gallium aluminum phosphide GaAl3P4 in P-43m, erbium substitutional on gallium (Er(Ga)), an ordered alloy by r²SCAN -> net atomic charge of Er from Bader analysis, defect charge state 0 1.77 e
PbZrO3 in Pbam, Er on Pb's site, on the 4h site with 8 O neighbours at a mean 2.73 Å by r²SCAN -> net atomic charge of Er from Bader analysis, defect charge state +1 2.23 e, net atomic charge of Er from Bader analysis, defect charge state -1 2.21 e